DFT results

compound & space group & theory & remark & maximum spin-wave frequency at 300 K [THz] \\
\hline
iron(II) oxide (FeO) & I4/mmm & UppASD on a fit to orders in HSE06 & near the ordering temperature & 5.4 \\